Calculated properties

amorphous In-Ga-Zn oxide (In:Ga:Zn = 1:3:6), O atom (neighbours Zn at 1.86 Å (which has 4 O), Zn at 1.87 Å (4 O), Zn at 1.93 Å (4 O)), defect-free, quenched sample 8, 1 eV broadening, energy scale calibrated to ZnO's measured peak by r2SCAN with a full core hole (remark: not checked against measurements; a learned potential made the glass) => peak absorption cross section at the oxygen K edge (1st peak out of 3) 1.10 Mb, oxygen K-edge photoabsorption cross section at peak 2 of 3 0.67 Mb, maximum cross-section of the 3rd of 3 peaks in the O K-edge absorption spectrum 0.52 Mb
interstitial O near the interface of SiO2 on the polar faces of 4H-SiC, 2.0 Å into the amorphous SiO2 from interface 2, the C face, (000-1), of 4H-SiC against SiO2, bonded to 1 O + 1 Si at charge 0, bonded to 2 Si at charge -2, Fermi level at the VBM of 4H-SiC, against O2 molecules by DFT (r2SCAN) (remark: one site in one model; its rebonding leaves an atom further out short of a bond; its depth differs with its charge; not checked against measurements) => defect formation energy E_f for q = -1 1.80 eV
HfSSe/SnS2 heterobilayer (HfSSe on top, Se-Hf-S from the bottom) with the top layer slid 5/12 of the long cell diagonal from AbC CbA stacking, site labels read bottom to top with capitals for anions, layers strained to one common lattice, AbC AcB stacking at 1/3 by r2SCAN+rVV10 (remark: not checked against measurements) => ΔE vs. AbC AcB stacking 6.51 meV per unit cell, interlayer distance between facing atomic planes 3.208 angstrom, electrostatic potential difference (vacuum above minus vacuum below) 85.7 mV
a single Cu adatom on graphene under 1.5% of biaxial tension by DFT (PBEsol) (remark: the same calculation in r2SCAN+rVV10 missed its lab check on barriers) => Ed (hopping, easiest direction) 0.020 eV